First-principles data

GGA-PBEsol run on VNi6Si (P4/mmm), neutral Ni-on-Si antisite, 32-atom cell finished: density of states within about 0.4 eV of the Fermi level = 0.894 states/eV per atom, spin polarisation near the Fermi level = -3.57 %, net spin moment of the cell = 0.431 μB, largest spin moment on one atom = 0.244 μB
HSE12s run on Zr3CoSi3 (C2/m), Hf substituting for Zr (7-fold site), 1 in 18 finished: density of states within about 0.4 eV of the Fermi level = 0.375 states/eV per atom
GGA-PBEsol run on Ca6AuZn5 (C2/m), In substituting for Zn (next to 8 Ca), 1 in 15 finished: density of states within about 0.4 eV of the Fermi level = 0.632 states/eV per atom
HSEsol run on Ru6Pt (C2/m), neutral H interstitial, 35-atom cell finished: density of states within about 0.4 eV of the Fermi level = 0.753 states/eV per atom
HSE06 run on Cd1 Sn1 Te2 (P4/mmm) finished: density of states within about 0.4 eV of the Fermi level = 0.177 states/eV per atom
HSEsol run on Mg1 Mn1 P1 (P4/nmm), Ag_Mg, 1 in 8 finished: density of states within about 0.4 eV of the Fermi level = 0.218 states/eV per atom, spin polarisation near the Fermi level = -54.77 %, net spin moment of the cell = 32.61 μB, largest spin moment on one atom = 3.991 μB
GGA-PBEsol run on In2 Ti1 Zn1 (P4/mmm) finished: density of states within about 0.4 eV of the Fermi level = 0.399 states/eV per atom, shear modulus (Hill average) = 56.93 GPa, Young's modulus (Hill average) = 142.6 GPa, elastic constant C11 = 173.4 GPa, elastic constant C12 = 56.20 GPa, elastic constant C13 = 59.76 GPa
r2SCAN+rVV10 run on Mo2 Re1 Te8 V1 (Pmm2), Br_Te (next to 2 Mo and 1 Re), 6.25% Br finished: density of states within about 0.4 eV of the Fermi level = 0.321 states/eV per atom, spin polarisation near the Fermi level = -23.82 %, net spin moment of the cell = 2.425 μB, largest spin moment on one atom = 1.262 μB
HSE06 run on alpha-FeSi2, As_Si, 1 in 16 (remark: doubtful: the cells may be in different spin or electronic states, so their differences needn't come from the stated change) finished: density of states within about 0.4 eV of the Fermi level = 0.108 states/eV per atom
GGA-PBEsol run on Ge6 Nb2 Ti1 (C222) finished: density of states within about 0.4 eV of the Fermi level = 0.330 states/eV per atom
GGA-PBEsol run on C1 S3 Sc4 (I4/mmm), Cl_S (site 2 of 2), 1 in 12 finished: density of states within about 0.4 eV of the Fermi level = 0.348 states/eV per atom
r²SCAN run on Sc1 Ti3 (P6_3/mmc), V_Sc×, 24-atom cell finished: density of states within about 0.4 eV of the Fermi level = 1.293 states/eV per atom
r2SCAN+rVV10 run on Co1 Ge1 Ni6 (Amm2), far pair finished: density of states within about 0.4 eV of the Fermi level = 0.983 states/eV per atom, spin polarisation near the Fermi level = -62.98 %, net spin moment of the cell = 10.52 μB, largest spin moment on one atom = 2.120 μB
GGA-PBEsol run on RhCo5Ni2 (Pmmn) finished: density of states within about 0.4 eV of the Fermi level = 0.978 states/eV per atom, spin polarisation near the Fermi level = -41.15 %, largest spin moment on one atom = 1.787 μB
HISS run on Ga4 Pd1 Rh2 Y1 (R-3m) finished: density of states within about 0.4 eV of the Fermi level = 0.320 states/eV per atom
r²SCAN run on Co3 Mn4 Ni1 (P4/mmm), Ni_Mn× (next to 4 Co and 4 Ni), 32-atom cell finished: density of states within about 0.4 eV of the Fermi level = 0.659 states/eV per atom, spin polarisation near the Fermi level = 45.08 %, net spin moment of the cell = 67.32 μB, largest spin moment on one atom = 3.488 μB
r²SCAN run on Hf2TaIr (P4/mmm), neutral Ta-on-Ir antisite, 32-atom cell finished: density of states within about 0.4 eV of the Fermi level = 0.870 states/eV per atom
GGA-PBEsol run on Al4 Co1 Rh1 Ru2 (R3m), Ni_Ru (8-fold site), 1 in 8 finished: density of states within about 0.4 eV of the Fermi level = 0.453 states/eV per atom
TM run on C16 Al2Cu, Sb_Al, 25% Sb finished: density of states within about 0.4 eV of the Fermi level = 0.316 states/eV per atom
HSE06 run on Al1 Ba2 Zn7 (P-4m2), Au_Zn (site 4 of 5), 14.3% Au finished: density of states within about 0.4 eV of the Fermi level = 0.523 states/eV per atom
r2SCAN+D3(BJ)-ATM run on Ge2 N1 Sc2 V2 (I4/mmm) (remark: doubtful: the cell's symmetry or starting geometry may have kept it from a lower structure) finished: density of states within about 0.4 eV of the Fermi level = 0.778 states/eV per atom
r²SCAN run on Ba1 O3 Ru1 (P6_3mc), Fe_Ru, 25% Fe (remark: doubtful: the cells may be in different spin or electronic states, so their differences needn't come from the stated change) finished: density of states within about 0.4 eV of the Fermi level = 0.289 states/eV per atom, spin polarisation near the Fermi level = -63.82 %, net spin moment of the cell = 6 μB, largest spin moment on one atom = 1.594 μB
LDA run on Sc2Pt3CuSi4 (P-4m2) finished: density of states within about 0.4 eV of the Fermi level = 0.455 states/eV per atom
HSE06 run on Al2 Mo2 Ta1 W3 (Pmm2) finished: density of states within about 0.4 eV of the Fermi level = 0.261 states/eV per atom, shear modulus (Hill average) = 141.7 GPa, Young's modulus (Hill average) = 357.8 GPa, highest zone-centre vibration of the computed cell = 358.5 cm⁻¹, energy of mixing from W3Mo3Al2 and W3Ta3Al2 in the Pmm2 structure = -27.07 meV/atom, Poisson's ratio (Hill average) = 0.262
r2SCAN+rVV10 run on Cr1 N1 Ti1 (P4/nmm) finished: density of states within about 0.4 eV of the Fermi level = 0.509 states/eV per atom
r²SCAN run on Hf3 N4 Sr1 (P6_3/mmc), N_i×, 48-atom cell finished: density of states within about 0.4 eV of the Fermi level = 0.212 states/eV per atom
LDA run on In2 S4 Sc1 (C2/m) finished: density of states within about 0.4 eV of the Fermi level = 0.469 states/eV per atom
AM05 run on La9In3N2 (P-3m1) finished: density of states within about 0.4 eV of the Fermi level = 0.897 states/eV per atom
MS1 run on C2 Ga1 Sb1 Sc4 (P-6m2) finished: density of states within about 0.4 eV of the Fermi level = 0.302 states/eV per atom
r²SCAN run on Al3 C3 Hf4 Ta2 (C2/c), V_Al× (8-fold site), 24-atom cell finished: density of states within about 0.4 eV of the Fermi level = 0.436 states/eV per atom
HISS run on Ga1 Sr1 Zn1 (Imm2), Ar_i×, 24-atom cell finished: density of states within about 0.4 eV of the Fermi level = 0.276 states/eV per atom
HSE06 run on Ag1 Pd1 Zr1 (P6_3/mmc), Pd_Zr×, 36-atom cell finished: density of states within about 0.4 eV of the Fermi level = 0.566 states/eV per atom